DFT results

In<sub>3</sub>ScS<sub>6</sub> (No. 146) by DFT-LDA -> theoretical VBM–CBM gap 1.2 eV
AlNbMn (No. 194), at the lattice parameters of TiNbAl by DFT (PBEsol) -> theoretical VBM–CBM gap 0.0 eV